Calculated properties

When orthorhombic BeCd3Te2Se2 [Cmm2, no. 35] is calculated with Hartree-Fock+SOC, the volume is 30.8 A^3/atom.